When CsGaS2-mC16 [C2/c] is calculated with r2SCAN, the mean distance from the S site to its 2 nearest neighbours is 2.288 Å. We ran PBEsol on monoclinic AlInS2 [Cc] and found that its mean distance from the S site to its 2 nearest neighbours is 2.255 Å. When K2AuCuS2 [C2/m] is calculated with r2SCAN, the mean distance from the S site to its 2 nearest neighbours is 2.250 Å.